Relaxed structures from a DFT study of Si on Hf's site next to Y on Hf's site in HfSiO4 (I41/amd)

They can include metastable forms, forms that only their symmetry keeps from distorting, and reference structures, such as a clean host or a free molecule. Many lattices were held, and may come from another functional. Learned potentials proposed many of the starting structures, and made any amorphous part.

A supercell with the defect (14 Hf, 64 O, 17 Si and 1 Y atoms, charge -1), relaxed in r2SCAN:
96
Lattice="-6.5812 -6.5812 -5.9708 -6.5812 6.5812 5.9708 -6.5812 6.5812 -5.9708" pbc="T T T"
O -13.164 0.511 -10.81
Si -13.164 1.588 -9.589
O -14.383 1.607 -8.557
O -11.945 1.606 -8.557
Hf -9.866 1.637 -8.208
O -9.891 -2.87 -7.814
O -9.867 -0.442 -7.805
O -16.469 3.711 -7.781
O -9.858 3.711 -7.781
O -13.164 3.709 -7.096
Si -9.911 -1.662 -6.726
Si -16.458 4.94 -6.718
Si -9.869 4.94 -6.718
Hf -13.164 1.623 -6.649
O -11.066 1.629 -6.284
O -8.645 1.634 -6.339
O -11.134 -1.658 -5.662
O -8.744 -1.69 -5.623
O -17.663 4.932 -5.635
O -15.242 4.942 -5.633
O -11.086 4.942 -5.634
O -8.664 4.933 -5.635
Hf -6.583 4.987 -5.283
Y -6.583 -1.554 -5.164
Si -9.835 1.634 -5.233
Hf -13.164 4.882 -5.196
O -13.164 0.402 -4.826
O -6.582 0.587 -4.834
O -13.164 2.819 -4.83
O -6.584 2.961 -4.785
O -13.164 6.977 -4.805
O -6.582 -3.756 -4.686
O -9.791 0.414 -4.168
O -9.783 2.861 -4.178
O -16.552 7.008 -4.167
O -9.775 7.009 -4.167
Hf -9.871 -1.652 -3.733
Si -13.164 1.609 -3.714
Si -6.583 1.746 -3.714
Hf -16.465 4.924 -3.737
Hf -9.862 4.924 -3.737
Si -13.164 8.198 -3.748
O -14.379 4.795 -3.294
O -11.949 4.795 -3.294
O -7.796 4.99 -3.318
O -5.369 4.989 -3.318
O -7.844 -1.623 -3.188
O -5.321 -1.623 -3.188
O -14.484 1.623 -2.834
O -11.844 1.624 -2.834
O -14.385 8.21 -2.685
O -11.943 8.21 -2.685
O -7.789 1.668 -2.619
O -5.376 1.669 -2.619
Hf -9.922 1.639 -2.293
Hf -3.244 1.639 -2.293
Si -6.583 -1.639 -2.185
Si -13.164 4.744 -2.201
Si -6.583 4.941 -2.244
Hf -9.881 8.219 -2.237
O -9.924 -0.422 -1.813
O -3.241 -0.422 -1.814
O -9.854 3.713 -1.844
O -9.88 6.139 -1.834
O -6.584 3.708 -1.184
O -13.163 6.057 -1.249
O -6.583 6.142 -1.155
O -13.164 10.281 -1.183
O -6.583 -0.424 -1.11
O -13.164 3.448 -1.136
Si -9.836 4.919 -0.755
Hf -13.164 8.207 -0.772
Hf -6.583 1.636 -0.745
O -11.102 8.215 -0.368
O -8.837 1.639 -0.349
O -4.328 1.638 -0.349
O -11.389 1.72 -0.271
O -1.776 1.721 -0.27
O -8.681 8.21 -0.313
Si -13.164 1.959 -0.186
O -11.003 4.889 0.348
O -8.612 4.924 0.31
Si -10.05 1.651 0.732
Si -3.116 1.652 0.732
Si -9.912 8.215 0.737
Hf -6.583 4.928 0.755
O -6.582 2.815 1.123
O -9.952 2.844 1.836
O -3.214 2.845 1.836
O -9.957 6.995 1.802
O -9.963 9.441 1.793
Hf -9.876 4.929 2.238
O -7.794 4.918 2.649
O -5.371 4.918 2.649
Si -6.583 4.966 3.748
O -6.583 6.149 4.839

A supercell with the defect (14 Hf, 64 O, 17 Si and 1 Y atoms, charge -1), relaxed in HSE06:
96
Lattice="-6.5812 -6.5812 -5.9708 -6.5812 6.5812 5.9708 -6.5812 6.5812 -5.9708" pbc="T T T"
O -13.164 0.524 -10.813
Si -13.164 1.589 -9.583
O -14.381 1.603 -8.552
O -11.947 1.603 -8.551
Hf -9.865 1.637 -8.207
O -9.887 -2.866 -7.817
O -9.865 -0.445 -7.806
O -16.469 3.713 -7.782
O -9.86 3.713 -7.783
O -13.163 3.714 -7.093
Si -9.909 -1.663 -6.725
Si -16.458 4.94 -6.719
Si -9.869 4.94 -6.719
Hf -13.164 1.622 -6.646
O -11.062 1.63 -6.287
O -8.646 1.632 -6.341
O -11.131 -1.66 -5.661
O -8.746 -1.687 -5.619
O -17.661 4.93 -5.634
O -15.245 4.942 -5.631
O -11.083 4.942 -5.631
O -8.667 4.931 -5.634
Hf -6.583 4.986 -5.291
Y -6.583 -1.545 -5.16
Si -9.834 1.633 -5.235
Hf -13.164 4.881 -5.195
O -13.163 0.403 -4.829
O -6.582 0.592 -4.835
O -13.164 2.816 -4.833
O -6.582 2.961 -4.786
O -13.164 6.978 -4.811
O -6.583 -3.744 -4.668
O -9.791 0.417 -4.167
O -9.783 2.857 -4.177
O -16.556 7.012 -4.166
O -9.773 7.012 -4.166
Hf -9.87 -1.653 -3.733
Si -13.163 1.608 -3.715
Si -6.583 1.749 -3.714
Hf -16.467 4.924 -3.737
Hf -9.861 4.924 -3.737
Si -13.164 8.195 -3.75
O -14.375 4.794 -3.294
O -11.952 4.795 -3.294
O -7.795 4.99 -3.32
O -5.37 4.99 -3.32
O -7.842 -1.617 -3.188
O -5.324 -1.617 -3.189
O -14.484 1.623 -2.837
O -11.842 1.625 -2.837
O -14.383 8.205 -2.685
O -11.945 8.205 -2.685
O -7.786 1.669 -2.617
O -5.379 1.669 -2.617
Hf -9.924 1.639 -2.299
Hf -3.241 1.639 -2.299
Si -6.583 -1.637 -2.184
Si -13.164 4.744 -2.199
Si -6.582 4.941 -2.246
Hf -9.882 8.218 -2.236
O -9.926 -0.425 -1.817
O -3.239 -0.425 -1.817
O -9.859 3.715 -1.846
O -9.881 6.136 -1.836
O -6.582 3.71 -1.184
O -13.164 6.053 -1.243
O -6.582 6.139 -1.153
O -13.164 10.264 -1.186
O -6.582 -0.424 -1.107
O -13.164 3.456 -1.124
Si -9.837 4.919 -0.755
Hf -13.164 8.204 -0.773
Hf -6.583 1.636 -0.749
O -8.856 1.64 -0.355
O -4.311 1.64 -0.355
O -11.1 8.213 -0.37
O -11.404 1.729 -0.258
O -1.763 1.728 -0.259
O -8.684 8.21 -0.316
Si -13.165 1.981 -0.163
O -8.615 4.922 0.309
O -11.001 4.896 0.351
Si -10.059 1.653 0.734
Si -3.108 1.653 0.734
Si -9.912 8.214 0.736
Hf -6.582 4.927 0.752
O -6.583 2.808 1.116
O -9.955 2.842 1.84
O -3.211 2.843 1.839
O -9.955 6.998 1.803
O -9.963 9.438 1.794
Hf -9.877 4.928 2.238
O -7.792 4.907 2.642
O -5.374 4.907 2.643
Si -6.583 4.946 3.743
O -6.583 6.117 4.839

A supercell with the defect (14 Hf, 64 O, 17 Si and 1 Y atoms, charge -1), relaxed in PBEsol:
96
Lattice="-6.5812 -6.5812 -5.9708 -6.5812 6.5812 5.9708 -6.5812 6.5812 -5.9708" pbc="T T T"
O -13.164 0.485 -10.811
Si -13.164 1.592 -9.603
O -14.385 1.615 -8.557
O -11.943 1.614 -8.557
Hf -9.866 1.639 -8.208
O -9.894 -2.871 -7.82
O -9.868 -0.44 -7.811
O -16.473 3.71 -7.79
O -9.855 3.71 -7.791
O -13.164 3.709 -7.088
Si -9.911 -1.662 -6.722
Hf -13.164 1.629 -6.657
Si -16.458 4.94 -6.718
Si -9.871 4.94 -6.718
O -11.068 1.632 -6.297
O -8.642 1.639 -6.346
O -11.136 -1.656 -5.646
O -8.739 -1.693 -5.613
O -17.668 4.943 -5.627
O -15.24 4.94 -5.623
O -11.088 4.94 -5.623
O -8.661 4.943 -5.627
Hf -6.583 4.975 -5.265
Y -6.583 -1.585 -5.176
Si -9.837 1.635 -5.232
Hf -13.164 4.889 -5.195
O -13.164 0.411 -4.842
O -6.582 0.564 -4.85
O -13.164 2.829 -4.84
O -6.582 2.943 -4.808
O -13.165 6.984 -4.809
O -6.583 -3.783 -4.741
O -9.789 0.412 -4.16
O -9.783 2.865 -4.168
O -16.537 7.007 -4.152
O -9.792 7.007 -4.153
Hf -9.87 -1.65 -3.732
Si -13.164 1.617 -3.719
Si -6.582 1.726 -3.72
Hf -16.46 4.925 -3.734
Hf -9.868 4.925 -3.734
Si -13.164 8.208 -3.742
O -14.381 4.798 -3.304
O -11.947 4.799 -3.305
O -7.797 4.977 -3.328
O -5.368 4.977 -3.328
O -7.845 -1.633 -3.204
O -5.321 -1.632 -3.204
O -14.487 1.622 -2.828
O -11.84 1.623 -2.828
O -14.384 8.222 -2.664
O -11.944 8.223 -2.665
O -7.791 1.663 -2.614
O -5.374 1.663 -2.614
Hf -9.918 1.639 -2.287
Hf -3.247 1.639 -2.287
Si -6.583 -1.639 -2.189
Si -13.164 4.733 -2.199
Si -6.583 4.936 -2.241
Hf -9.881 8.22 -2.237
O -9.912 -0.42 -1.823
O -3.254 -0.419 -1.823
O -9.853 3.71 -1.849
O -9.878 6.142 -1.841
O -6.582 3.706 -1.167
O -13.164 6.054 -1.239
O -13.165 10.336 -1.162
O -6.583 -0.422 -1.102
O -13.164 3.425 -1.147
O -6.583 6.146 -1.149
Si -9.836 4.92 -0.752
Hf -13.164 8.214 -0.77
Hf -6.583 1.638 -0.74
O -8.81 1.64 -0.353
O -4.356 1.641 -0.353
O -11.104 8.22 -0.375
O -11.357 1.691 -0.298
O -1.81 1.691 -0.299
O -8.678 8.213 -0.326
Si -13.164 1.862 -0.241
O -8.611 4.926 0.324
O -11.008 4.889 0.358
Si -10.032 1.648 0.731
Si -3.134 1.648 0.731
Si -9.91 8.216 0.738
Hf -6.583 4.937 0.761
O -6.583 2.831 1.126
O -9.941 2.846 1.843
O -3.225 2.846 1.842
O -9.958 6.994 1.811
O -9.964 9.446 1.803
Hf -9.877 4.931 2.238
O -7.797 4.957 2.652
O -5.369 4.956 2.652
Si -6.583 5.028 3.759
O -6.583 6.236 4.859

A supercell with the defect (14 Hf, 64 O, 17 Si and 1 Y atoms, charge -1), relaxed in RPBE:
96
Lattice="-6.5812 -6.5812 -5.9708 -6.5812 6.5812 5.9708 -6.5812 6.5812 -5.9708" pbc="T T T"
O -13.164 0.48 -10.802
Si -13.164 1.597 -9.607
O -14.388 1.618 -8.569
O -11.941 1.617 -8.569
Hf -9.866 1.639 -8.209
O -9.898 -2.876 -7.809
O -9.865 -0.436 -7.801
O -16.473 3.707 -7.781
O -9.855 3.707 -7.782
O -13.164 3.705 -7.098
Si -9.909 -1.663 -6.722
Hf -13.164 1.63 -6.657
Si -16.457 4.94 -6.718
Si -9.871 4.94 -6.718
O -11.072 1.631 -6.287
O -8.638 1.64 -6.337
O -11.136 -1.655 -5.654
O -8.731 -1.698 -5.625
O -17.672 4.946 -5.638
O -15.236 4.94 -5.632
O -11.092 4.94 -5.632
O -8.656 4.945 -5.638
Hf -6.583 4.977 -5.264
Y -6.583 -1.588 -5.178
Si -9.836 1.635 -5.233
Hf -13.164 4.889 -5.193
O -13.164 0.409 -4.832
O -6.582 0.557 -4.842
O -13.164 2.832 -4.828
O -6.582 2.944 -4.799
O -13.164 6.98 -4.797
O -6.583 -3.785 -4.746
O -9.784 0.408 -4.171
O -9.782 2.868 -4.179
O -16.534 7.003 -4.163
O -9.795 7.003 -4.163
Hf -9.869 -1.651 -3.734
Si -13.164 1.616 -3.715
Si -6.582 1.723 -3.72
Hf -16.458 4.925 -3.734
Hf -9.87 4.925 -3.733
Si -13.164 8.209 -3.742
O -14.384 4.795 -3.292
O -11.944 4.796 -3.292
O -7.801 4.978 -3.318
O -5.365 4.978 -3.318
O -7.846 -1.635 -3.199
O -5.32 -1.634 -3.2
O -14.486 1.617 -2.828
O -11.841 1.618 -2.829
O -14.387 8.225 -2.674
O -11.941 8.225 -2.674
O -7.794 1.661 -2.624
O -5.371 1.661 -2.624
Hf -9.918 1.638 -2.285
Hf -3.247 1.638 -2.285
Si -6.583 -1.639 -2.19
Si -13.164 4.725 -2.194
Si -6.583 4.936 -2.24
Hf -9.881 8.22 -2.238
O -9.909 -0.416 -1.813
O -3.257 -0.416 -1.813
O -9.849 3.706 -1.839
O -9.882 6.145 -1.83
O -13.164 3.409 -1.159
O -6.583 3.703 -1.176
O -13.165 6.054 -1.247
O -6.582 6.15 -1.158
O -13.165 10.351 -1.17
O -6.583 -0.419 -1.112
Si -9.838 4.919 -0.751
Hf -13.164 8.214 -0.77
Hf -6.583 1.638 -0.74
O -11.108 8.221 -0.367
O -8.8 1.64 -0.341
O -4.366 1.64 -0.342
O -11.355 1.684 -0.296
O -1.811 1.684 -0.296
O -8.675 8.212 -0.316
Si -13.164 1.844 -0.246
O -11.016 4.884 0.345
O -8.61 4.926 0.316
Si -10.03 1.646 0.728
Si -3.136 1.646 0.728
Si -9.91 8.216 0.738
Hf -6.583 4.938 0.764
O -6.583 2.837 1.138
O -9.94 2.849 1.831
O -3.226 2.849 1.831
O -9.962 6.99 1.8
O -9.964 9.45 1.792
Hf -9.878 4.93 2.237
O -7.8 4.966 2.665
O -5.366 4.966 2.665
Si -6.583 5.051 3.763
O -6.583 6.274 4.847
